Computed values

SnGaZn2Sr (Imm2)
functional: PET-MAD-S 1.6 (machine-learned potential)
lowest zone-centre optic mode frequency (negative when imaginary): 21.46 cm-1